Calculated properties

## lone H₂O molecule on free-standing graphene with a one-ring nanopore of six missing atoms, dissociatively chemisorbed
HSE06-D3(BJ) on r²SCAN+rVV10 geometries results
remark: one such state, which may not be the lowest
magnitude of the largest atomic moment opposing the main one, in its PAW sphere: 0.56 μB
largest site-projected magnetic moment, absolute value within its PAW sphere: 0.56 μB

## B on Si's site with added H near the interface of SiO2 on the polar faces of 4H-SiC, 3.7 Å into the 4H-SiC from interface 1, the Si face, (0001), of 4H-SiC against SiO2
HSE06 results
remark: one site in one model; this method missed its lab check
A_iso(11B) of the atom with the highest spin population, q = -1: 37.4 MHz

## Sr-doped polar orthorhombic HfO₂ (Pca2₁) with Sr on 6.25% of cation sites and charge-compensating vacancies on 3.12% of O sites, ε = -2% (biaxial), (001) film, Hf₃₀Sr₂O₆₂ SQS supercell, uniform P reversal along the tetragonal-mediated path
r2SCAN results
remark: the same calculation in r2SCAN+rVV10 missed its lab check; the tetragonal structure is distorted; real films switch at far lower fields
intrinsic coercive field for forward switching, from the steepest slope of the energy path: 18.7 MV/cm
intrinsic switching field from the maximum slope of the energy path, backward: 8.3 MV/cm

## bare Rh(111), ordered monolayer of the thiol C12H23F3S (R-SH → RS* + ½ H2, R = 12,12,12-trifluorododecyl), 4.6 molecules per nm², 2 per cell
optB88-vdW on rev-vdW-DF2 geometries results
remark: not checked against measurements
ΔE_rxn per molecule (vs uncoated surface + gas, negative if favourable): -3.30 eV

## AlN, W_Al, charge +1, spin 1, about C3v symmetry, nucleus: N with 3 Al at 1.90 to 1.92 Å and 1 W at 1.97 Å, 1.97 Å from the atom with the most spin, mean of 3 alike
HSE06 results
isotropic ¹⁴N hfcc: -1.62 MHz
axial part b of the ¹⁴N hyperfine interaction (A∥ = a_iso + 2b): 1.52 MHz
¹⁴N NQCC: -0.48 MHz
quadrupole asymmetry parameter: 0.31
integrated spin magnetization in the atom's Voronoi volume: 0.085 electrons
s-projected spin magnetization within the atom's PAW sphere: -0.001 electrons

## Ca-doped wurtzite ZnS with Ca on 41.7% of cation sites, stress-free, Zn₂₈Ca₂₀S₄₈ SQS supercell, one configuration
LDA results
remark: not checked against measurements
longitudinal wave velocity along the c axis at constant electric displacement: 4.61 km s⁻¹

## a-In₂O₃, O atom (bonded to 3 In; to 4 In without the defect; 3.78 Å from the defect) at interstitial H (charge -1; as H on metal; nearest metals In at 1.9 Å, In at 2.1 Å, In at 2.9 Å, In at 3.3 Å and In at 3.4 Å)
HSE06 on r²SCAN geometries results
remark: such values missed their lab check; a learned potential made the glass; usually not the lowest form at this charge
¹⁷O quadrupole coupling C_Q (eQV_zz/h): -3.67 MHz

## reaction Co(CH3CH(CH3)NCHCNCH(CH3)CH3)* → Co* + CH3CH(CH3)NCHCNCH(CH3)CH3* on Co/Si-terminated CoSi(100) precovered with 12.8 Si per nm², supercell area of 1.56 nm²
r²SCAN+rVV10//rev-vdW-DF2 results
remark: the same calculation in rev-vdW-DF2 missed its lab check on clean surfaces' barriers; the surface itself rearranges; the path may rise further; only an estimate, as no saddle converged; the slab's lower magnetic state isn't used
activation energy from the adsorbed reactant: 1.12 eV

## S solute atom at the [1-10]-axis Σ3 symmetric tilt CSL boundary on the (112) plane of bcc W, solute coverage of one atom per 0.74 nm²
PBEsol results
remark: only its sign in r2SCAN was checked against measurements
Rice-Wang change in cleavage work per impurity atom (negative when embrittling), impurity at its minimum-energy site on either cleaved surface: -4.28 eV

## Al(iPr-amd)I2 adsorbed on Al/Cu-terminated η2-CuAl(001) (axes b < c < a), iPr-amd: N,N'-diisopropylacetamidinate
rev-vdW-DF2 results
remark: some starts fell apart, so it may be short-lived
smallest bond length between Al of the adsorbate and Cu of the surface: 2.31 Å
shortest bond from adsorbate Al to surface Al: 3.15 Å
smallest bond length between N of the adsorbate and Al of the surface: 2.02 Å
smallest bond length between I of the adsorbate and Al of the surface: 2.85 Å
length of the longest C-C bond within the adsorbed species: 1.54 Å
maximum C-N bond length within the adsorbate: 1.50 Å

## amorphous oxide of In and Ga in the atomic ratio 2:1, O atom (bonded to 3 In and 1 Ga; 2.91 Å from the defect) at interstitial H (charge -1; as a hydroxyl; nearest metals Ga at 2.4 Å, In at 2.6 Å, Ga at 2.8 Å, In at 3.0 Å and In at 3.1 Å)
LAK on r²SCAN geometries results
remark: such values missed their lab check; a learned potential made the glass; metals trap two of the electrons, and in HSE06 such forms are almost never as stable as charge +1
¹⁷O quadrupole coupling C_Q (eQV_zz/h): 3.63 MHz

## clean (-111) face of HfO₂ in the monoclinic phase, F atom (bonded to Si; F-Si 1.58 Å) of intact adsorbed SiF4, coverage = 0.76/nm2
PBEsol ΔSCF on r²SCAN+rVV10 geometries results
remark: its lab check passed, but had no case like this; at best metastable, as a reacted form is lower
E_B(F 1s) (adsorbate-free surface E_vac = 0, calibrated to one experimental line): 691.55 eV

## bare GaAs film surface, (110) orientation, reaction TiCl4 → TiCl3* + Cl* (dissociative adsorption), 1.35 nm² supercell
HSE06-D3(BJ)//r²SCAN+rVV10 results
remark: not checked against measurements
pre-reaction adsorption energy, negative when bound: -1.25 eV
energy change on going from the separated reactants to the product: -1.42 eV

## •Si≡C3 defect near the Al₂O₃/4H-SiC(0001) interface, 0.8 Å into the 4H-SiC from interface 1, the Si face, (0001), of 4H-SiC against Al2O3, total charge 0, reaction: Si• + HCl → Si-Cl + H
LC-ωPBE results
remark: one path at one site in one model; the start was held apart, and is no minimum; not checked against measurements
E_IS − E(DB⁰) − E(HCl, gas): 1.18 eV

## additional N atom in a-TiN, one model cell, saddle point controlling the easiest unbounded migration path, neighbouring N (1.40 Å) and Ti (2.01, 2.04, 2.54 Å), no ZPE
RPBE on rescaled r²SCAN geometries results
remark: not checked against measurements; exchange with the host's own atoms wasn't searched, and may be easier; for H in metallic glasses such barriers are mostly above the measured ones; a learned potential made the glass
E_a,perm (per atom, vs. N₂ gas): 1.93 eV
activation energy for diffusion: 3.45 eV

## WO₃ (amorphous), reaction W-O + H2O → W-OH + H-O of one molecule with one W-O bond, W–O bond length 1.69 Å (typical site), attacked W coordination 5 O, leaving O coordination 1 W
r²SCAN on r²SCAN+rVV10 geometries results
remark: not checked against measurements; a learned potential made the glass; its cells are open ones, with large voids; the search is unsure in glasses with a metal
reactant complex energy with respect to the isolated molecule and the empty glass: -0.50 eV

## zinc-blende-phase Al₀.₇₅Sc₀.₂₅N alloyed with As on 4.17% of the anion sublattice, stress-free, Al₃₆Sc₁₂N₄₆As₂ SQS supercell, one configuration
HSE06 on r²SCAN+rVV10 geometries results
remark: not checked against measurements
valence band offset relative to the wurtzite phase (anion-aligned): 0.16 eV
conduction-band offset relative to the wurtzite phase, aligned at the anions: -0.49 eV

## amorphous InGaZnO₄ with a surface OH density of 6.9 nm⁻², band of the bend of OH bonded to two Zn (the lower in wavenumber of 2 such; one mode per cell) at the reacting site after the step O-H* + MoO2Cl2 → O-MoO2Cl* + HCl, 1.2 nm² surface cell
PBEsol results
remark: not checked against measurements; one small patch, and a learned potential made the glass; the product may have lower forms
surface-normal component of the infrared intensity per cell: 0.1 km/mol

## zincblende GeSi, B_Ge–Fᵢ pair, an ordered alloy, charge -1, spin 1/2, about Cs symmetry, nucleus: Ge with 1 F at 2.24 Å and 3 Si at 2.35 to 2.36 Å, with the most spin
HSE06 results
remark: this charge is never the stable one; probably depends on the cell's size
integrated spin magnetization in the atom's Voronoi volume: 0.318 electrons
s-projected spin magnetization within the atom's PAW sphere: 0.021 electrons
p-orbital spin population in the atom's PAW sphere: 0.146 electrons
d contribution to the site's PAW-sphere spin magnetisation: 0.005 electrons

## loss of H from Rh(CH₂CHCH₂)(CO)₂* giving Rh(CH₂CHCH)(CO)₂* + H* on Si-terminated MnP-type RhSi(011), axes b < a < c, pre-dosed with 12.6 Si per nm², supercell area of 1.58 nm²
RPBE//rev-vdW-DF2 results
remark: an adsorbed state may be short-lived; the surface itself rearranges; the search may have missed a lower arrangement of the layer
activation energy from the adsorbed reactant: 1.39 eV

## gas-phase dissociative ionization e⁻ + Pd(NH2)(hfac) → Pd(NH2)⁺ + hfac + 2 e⁻, hfac: hexafluoroacetylacetonato
ωB97M-V//ωB97X-D3(BJ) results
remark: not checked against measurements
0 K thermochemical threshold energy: 10.79 eV

## an extra Ag atom in amorphous InGaZnO4, charge +1, mean over cells' lowest sites
r2SCAN results
remark: a learned potential made the glass
Q_B(Ag): 0.60 e
total spin magnetic moment: 0.0 μB

## diamond cubic Si in Fd-3m, In on Si's site next to interstitial Fe, net spin 4 μB at charge +1 and 3 μB at charge 0
HSE06 results
generalised configuration coordinate offset ΔQ between the +1 and 0 charge states: 1.21 amu^½ Å
largest atom displacement on changing charge state, +1/0: 0.07 Å

## thermal ALD of HfSi on Si-terminated HfSi(210) (axes b < c < a) from HfCl₄, then SiHCl₃, then H₂, doses: 10 Pa for 2 s then 100 Pa for 10 s then 100 Pa for 10 s, with 5 s purges
a mean-field microkinetic model on rev-vdW-DF2 (worse than guessing on published processes) results
remark: this model missed its lab check; some by-products' volatility is assumed; no growth of HfSi; that may be false, as this functional puts deposition too far uphill; the amount may depend on the film's assumed reach
net Hf growth per cycle at 200 °C: 0.00 atoms/nm²
net Si growth per cycle at 200 °C: 0.00 atoms/nm²